At the HSE06 level, CmPd3 [Pm-3m] shows a density of states within about 0.4 eV of the Fermi energy of 0.232 states/eV per atom and a maximum site-projected spin moment of 6.828 Bohr magnetons.

According to PBEsol+DMFT, Ru2RhNi2Ga5 [R-3m] (+1% uniaxial strain along [0001]) has a maximum long-time d-shell magnetic moment in the paramagnetic phase of 0.074 Bohr magnetons, a largest instantaneous d-shell moment m_inst of 1.434 Bohr magnetons and a QP mass enhancement of 1.197.

According to PBEsol, SnTiZrPb3O9 [Cm] (-1% biaxial strain in the (010) plane) has a directionally averaged hole effective mass (harmonic mean) of 0.666 m₀, an energy relative to the unstrained structure of 2.098 meV per atom and a mean in-plane stress σ_∥ (positive = tensile) of -2.210 GPa.

According to PET-OMat-S (machine-learned potential), Co6MoTi [Fm-3m] has a lowest zone-centre optic mode frequency (negative when imaginary) of 109.9 cm-1.

According to PBEsol, Ga3AlP2As2 [Cm] (at 1 GPa) has a computed smallest direct gap of 1.294 eV.

According to HSE06+D3(BJ), C14H10N4 [P-1] has a computed smallest direct gap of 3.576 eV.

At the r2SCAN level, Zn3Mn2MgS2Se4 [Cm] shows a directionally averaged hole effective mass (harmonic mean) of 0.448 m₀ and a maximum site-projected spin moment of 4.402 Bohr magnetons.

At the r2SCAN+D3(BJ) level, Ag2N2C2SO [Pm] shows an atomic volume of 16.3 Å3/atom.